Calculated properties

triclinic Li2H6SeSO10 (space group P1, no. 1), +1.6% biaxial strain in the (010) plane, other dimensions held by PBEsol => nearest-neighbor distance averaged over all atoms 1.328 Å, shortest Se–neighbor distance in the first coordination shell 1.634 Å, longest Se bond length in the first coordination shell 1.735 Å